Simulation summary

| Formula | Space group | Method | Electron density-of-states effective mass [m_0] | Effective density of states in the conduction band at 300 K [per cm³] | Energy difference between the first and second conduction bands [eV] | Valence-band hole effective mass [m_0] | mdh* [m_0] | Effective valence band density of states (300 K) [per cm³] |
|---|---|---|---|---|---|---|---|---|
| RaLa2ZnS5 | I4/mcm | r2SCAN+rVV10 | 0.59 | 1.1e+19 | 0.87 | 0.84 | 1.6 | 5.1e+19 |